Na2LaNpO6 (P21/c) by r2SCAN shifted to the HSE06 gap -> direct-transition absorption onset at α = 1 × 10⁴ cm⁻¹ 4.08 eV, calculated excess of the optical onset over the energy gap 0.94 eV, direct-transition absorption onset at α = 10 × 10⁴ cm⁻¹ 4.21 eV, absorption coefficient at 589 nm from direct transitions 0.00 per μm, maximum theoretical PV efficiency for a 0.5-micrometer-thick absorber (direct absorption only) 1.5 %
Sr3Ce(CO3)3(PO4) (R3m) by r2SCAN+U shifted to the HSE06 gap -> direct-transition absorption onset at α = 1 × 10⁴ cm⁻¹ 6.76 eV, calculated excess of the optical onset over the energy gap 2.01 eV, direct-transition absorption onset at α = 10 × 10⁴ cm⁻¹ 8.21 eV, absorption coefficient at 589 nm from direct transitions 0.00 per μm, maximum theoretical PV efficiency for a 0.5-micrometer-thick absorber (direct absorption only) 0.0 %
Li4AlCr3O8 (P-1) by r2SCAN+U shifted to the HSE06 gap -> direct-transition absorption onset at α = 1 × 10⁴ cm⁻¹ 5.26 eV, calculated excess of the optical onset over the energy gap 0.11 eV, direct-transition absorption onset at α = 10 × 10⁴ cm⁻¹ 5.58 eV, absorption coefficient at 589 nm from direct transitions 0.00 per μm, maximum theoretical PV efficiency for a 0.5-micrometer-thick absorber (direct absorption only) 0.0 %
BiCd4O10B3 (Cm, #8) by r2SCAN shifted to the HSE06 gap -> direct-transition absorption onset at α = 1 × 10⁴ cm⁻¹ 4.20 eV, calculated excess of the optical onset over the energy gap 0.65 eV, direct-transition absorption onset at α = 10 × 10⁴ cm⁻¹ 4.37 eV, absorption coefficient at 589 nm from direct transitions 0.00 per μm, maximum theoretical PV efficiency for a 0.5-micrometer-thick absorber (direct absorption only) 0.0 %
ErCuTe2O6Cl (P21/c, #14) by r2SCAN shifted to the HSE06 gap (remark: 4f levels left out) -> direct-transition absorption onset at α = 1 × 10⁴ cm⁻¹ 3.88 eV, calculated excess of the optical onset over the energy gap 0.02 eV, direct-transition absorption onset at α = 10 × 10⁴ cm⁻¹ 3.93 eV, absorption coefficient at 589 nm from direct transitions 0.00 per μm, maximum theoretical PV efficiency for a 0.5-micrometer-thick absorber (direct absorption only) 0.1 %
Ni2La2O5 (C2/c, #15) by r2SCAN+U shifted to the HSE06 gap -> direct-transition absorption onset at α = 1 × 10⁴ cm⁻¹ 3.30 eV, calculated excess of the optical onset over the energy gap 0.09 eV, direct-transition absorption onset at α = 10 × 10⁴ cm⁻¹ 3.40 eV, absorption coefficient at 589 nm from direct transitions 0.00 per μm, maximum theoretical PV efficiency for a 0.5-micrometer-thick absorber (direct absorption only) 2.2 %
C6H18N4O7S2 (P-1) by r2SCAN+rVV10 shifted to the HSE06 gap -> direct-transition absorption onset at α = 1 × 10⁴ cm⁻¹ 5.63 eV, calculated excess of the optical onset over the energy gap 0.19 eV, direct-transition absorption onset at α = 10 × 10⁴ cm⁻¹ 6.99 eV, absorption coefficient at 589 nm from direct transitions 0.00 per μm, maximum theoretical PV efficiency for a 0.5-micrometer-thick absorber (direct absorption only) 0.0 %
Pa2N3Cl (C2/m, #12) by r2SCAN+rVV10 shifted to the HSE06 gap -> direct-transition absorption onset at α = 1 × 10⁴ cm⁻¹ 3.23 eV, calculated excess of the optical onset over the energy gap 0.06 eV, direct-transition absorption onset at α = 10 × 10⁴ cm⁻¹ 3.35 eV, absorption coefficient at 589 nm from direct transitions 0.00 per μm, maximum theoretical PV efficiency for a 0.5-micrometer-thick absorber (direct absorption only) 2.6 %
PaRbH2Cl8 (P-1, #2) by r2SCAN+rVV10 shifted to the HSE06 gap -> direct-transition absorption onset at α = 1 × 10⁴ cm⁻¹ 4.56 eV, calculated excess of the optical onset over the energy gap 0.28 eV, direct-transition absorption onset at α = 10 × 10⁴ cm⁻¹ 4.65 eV, absorption coefficient at 589 nm from direct transitions 0.00 per μm, maximum theoretical PV efficiency for a 0.5-micrometer-thick absorber (direct absorption only) 0.0 %
SnRbH3 (Pnma, #62) by r2SCAN shifted to the HSE06 gap -> direct-transition absorption onset at α = 1 × 10⁴ cm⁻¹ 3.17 eV, calculated excess of the optical onset over the energy gap 0.02 eV, direct-transition absorption onset at α = 10 × 10⁴ cm⁻¹ 3.35 eV, absorption coefficient at 589 nm from direct transitions 0.00 per μm, maximum theoretical PV efficiency for a 0.5-micrometer-thick absorber (direct absorption only) 3.0 %
NiNd2O4 (P42/ncm, #138) by r2SCAN+U shifted to the HSE06 gap (remark: 4f levels left out) -> direct-transition absorption onset at α = 1 × 10⁴ cm⁻¹ 4.45 eV, calculated excess of the optical onset over the energy gap 1.01 eV, direct-transition absorption onset at α = 10 × 10⁴ cm⁻¹ 5.27 eV, absorption coefficient at 589 nm from direct transitions 0.00 per μm, maximum theoretical PV efficiency for a 0.5-micrometer-thick absorber (direct absorption only) 0.0 %
CdLa2GeO6 (R-3, #148) by r2SCAN shifted to the HSE06 gap -> direct-transition absorption onset at α = 1 × 10⁴ cm⁻¹ 5.08 eV, calculated excess of the optical onset over the energy gap 0.33 eV, direct-transition absorption onset at α = 10 × 10⁴ cm⁻¹ 5.54 eV, absorption coefficient at 589 nm from direct transitions 0.00 per μm, maximum theoretical PV efficiency for a 0.5-micrometer-thick absorber (direct absorption only) 0.0 %
PdMgY2O6 (P21/c, #14) by r2SCAN shifted to the HSE06 gap -> direct-transition absorption onset at α = 1 × 10⁴ cm⁻¹ 3.63 eV, calculated excess of the optical onset over the energy gap 0.15 eV, direct-transition absorption onset at α = 10 × 10⁴ cm⁻¹ 3.93 eV, absorption coefficient at 589 nm from direct transitions 0.00 per μm, maximum theoretical PV efficiency for a 0.5-micrometer-thick absorber (direct absorption only) 0.9 %
HfIn2F6 (C2/m, #12) by r2SCAN+rVV10 shifted to the HSE06 gap -> direct-transition absorption onset at α = 1 × 10⁴ cm⁻¹ 3.74 eV, calculated excess of the optical onset over the energy gap 0.50 eV, direct-transition absorption onset at α = 10 × 10⁴ cm⁻¹ 3.74 eV, absorption coefficient at 589 nm from direct transitions 0.00 per μm, maximum theoretical PV efficiency for a 0.5-micrometer-thick absorber (direct absorption only) 0.4 %
K5SbO4Br2 (Amm2) by r2SCAN+rVV10 shifted to the HSE06 gap -> direct-transition absorption onset at α = 1 × 10⁴ cm⁻¹ 4.27 eV, calculated excess of the optical onset over the energy gap 0.63 eV, direct-transition absorption onset at α = 10 × 10⁴ cm⁻¹ 5.15 eV, absorption coefficient at 589 nm from direct transitions 0.00 per μm, maximum theoretical PV efficiency for a 0.5-micrometer-thick absorber (direct absorption only) 0.1 %
RuYCaSrO6 (Pc, #7) by r2SCAN shifted to the HSE06 gap -> direct-transition absorption onset at α = 1 × 10⁴ cm⁻¹ 2.82 eV, calculated excess of the optical onset over the energy gap 0.02 eV, direct-transition absorption onset at α = 10 × 10⁴ cm⁻¹ 3.11 eV, absorption coefficient at 589 nm from direct transitions 0.00 per μm, maximum theoretical PV efficiency for a 0.5-micrometer-thick absorber (direct absorption only) 6.7 %